Simulation summary

compound	symmetry	functional	remark	formation energy from the elements [eV/atom]	lab value
MgSe₅Zn₄	R3̄m, no. 166	r²SCAN	-	-0.70	-
Be₄CdMgTe₆	P3m1, no. 156	SevenNet-0 (machine-learned potential)	-	-0.43	-
AlAuSSe	Pma2, no. 28	LDA	-	-0.62	-
Pb₄S₅Zn	R3̄m, no. 166	LDA	doubtful: it includes the strain energy of another functional's geometry	-0.57	-
Pd10ZnIn	C2/m	PBEsol	-	-0.27	-
Sb₂Se₃	R3̄c, no. 167	PBEsol	-	-0.17	Sb2Se3 (Pnma): formation enthalpy -0.265 eV/atom (298 K, high-temperature calorimetry)
Mn₃Pt	P6₃/mmc, no. 194	MACE-MPA-0 (machine-learned potential)	-	-0.19	-
Hf₂S₃Se₅Ti₂	P1, no. 1	rVV10	-	-1.31	-
AsLi₂O₄Tl	I4̄2m, no. 121	SevenNet-0 (machine-learned potential)	-	-1.57	-
CuY₃Zn₂	P3̄m1, no. 164	HSE06	-	-0.34	-
FeInLa₂O₆	R3̄, no. 148	MS-PBEl	not the ground state; doubtful: it includes the strain energy of another functional's geometry	-2.36	-
sodalite-type Al₆O₁₂Sr₄Te	-	r²SCAN	-	-3.23	-
Hf3Si5	P-62m	MACE-MPA-0 (machine-learned potential)	-	-0.48	-
Sr2OPo	P4/nmm	GAM	-	-1.76	-
CsO₄OsRb	I4̄, no. 82	r²SCAN	-	-1.49	-
K2PdH2	I4/mmm	HSE06	-	-0.33	-
Br₂O₂Pb₂Zn	C2/m, no. 12	rVV10	-	-1.36	-
Ge₂MgP₄Zn	I4̄, no. 82	optPBE-vdW	-	-0.29	-
Mg2PdIn	P4/mmm	r²SCAN	-	-0.40	-
Ga₅HfTi₂	I4mm, no. 107	PET-OMat-S (machine-learned potential)	-	-0.33	-
Ru2Al3	P-3m1	MACE-MPA-0 (machine-learned potential)	-	-0.44	-
Ga₄N₃P	Pm3̄m, no. 221	HSE06	-	0.37	-
La6CoO12	R-3	HSE06	-	-2.78	-
LiRu2Si	Fm-3m	RPA@PBEsol	doubtful: it includes the strain energy of another functional's geometry	-0.28	-